DFT (r2SCAN) run on O vacancy with added NH near the a-La₂O₃/a-SiO₂ interface, z = 1.8 Å into amorphous La₂O₃, with z = 0 at interface 1 (remark: one site in one model; a metastable level in HSE06; the glass itself may hold the carrier; the passivant doesn't stay bonded at the defect; includes a wider rearrangement of the stack; an unsure charge correction; the same calculation in HSE06 missed its lab check) finished: defect level (+5/+4) above E_V of a-La₂O₃ = 0.95 eV